Simulation summary

* B_Si substitutional defect at the Σ5 (310)[001] symmetric tilt GB in CoSi2 (fluorite), one solute per 0.89 nm² of boundary area: RPBE (remark: not checked against measurements) segregation energy from a substitutional site in bulk CoSi2 (negative if bound) (most stable site) -1.59 eV
* hydroxylated ZrO2(-111) in the monoclinic phase, with 4.5 bridging OH/nm², reaction C5H7O2* + H2O → Hacac + OH* at a full inhibitor layer of acetylacetone (enol) (bound by Hacac + OH* → C5H7O2* + H2O; 3.0 per nm²), 1.33 nm² of surface per supercell: r²SCAN+rVV10 lower bound on the transition state's imaginary frequency 321 cm-1, zero-point correction to the transition-state energy (relative to the separated reactants) 0.12 eV
* gaseous RuF2(CO)4, name: tetracarbonyldifluororuthenium: binary-encounter-Bethe (BEB) theory on Hartree-Fock orbitals with an ωB97M-V threshold (remark: not checked against measurements; Hartree-Fock's electronic state may differ from DFT's) peak total electron-impact ionization cross section 15.8 Å², electron energy at the peak of the ionization cross section 106 eV
* reaction Si2* → 2 Si* on Si-terminated NbSi2(10-12): optB88-vdW//rev-vdW-DF2 (remark: the same calculation in rev-vdW-DF2 missed its lab check; the saddle has no imaginary mode on a rigid slab) activation barrier from the adsorbed reactant 0.59 eV
* a-SiO2 with an OH site density of 4.1 sites/nm², MoOF4 adsorbed on a full inhibitor layer of (dimethylamino)trimethylsilane (bound by SiMe3(NMe2) + H* → SiC3H9* + C2H7N; 2.8 per nm²), 1.45 nm² surface unit cell, gas-phase pressure of 10 Pa: transition-state theory on r²SCAN+rVV10 (remark: not checked against measurements; one patch of a glass that a learned potential made; the slab has a lower form; with estimated vibrations) log10 of the equilibrium fractional coverage by the intact molecule, ignoring reactions (400 °C) -9.0
* bare Cu(111) surface, ordered monolayer of the thiol C4H10S (R-SH → RS* + ½ H2, R = butyl), packing density 5.21 molecules/nm², 2 per supercell: rev-vdW-DF2 (remark: not checked against measurements; without the metal adatoms that real thiolates bind) reaction energy per molecule (from the uncoated surface and the gas, negative if favourable) -1.36 eV, reaction energy per area (from the uncoated surface and the gas, negative if favourable) -7.1 eV/nm²
* gas-phase dissociative electron attachment e⁻ + BMe2(SiCl3) → BMe(SiCl3) + CH3⁻: CCSD(T)//ωB97X-D3(BJ) (remark: not checked against measurements) thermochemical threshold energy at 0 K 4.29 eV
* amorphous ternary oxide containing indium and zinc in a mole ratio of 1 to 1, Zn atom (bonded to 5 O at 1.91 to 2.45 Å), pristine, quenched model 2: HSE06 on r²SCAN geometries (remark: such values missed their lab check; a learned potential made the glass) quadrupole coupling C_Q of ⁶⁷Zn 22.8 MHz